{"formula": "Cs3KCl4", "sg": "Cmmm", "case": "neutral K vacancy, 32-atom cell, from the pure elements", "xc": "LDA", "defect formation energy [eV]": 5.90}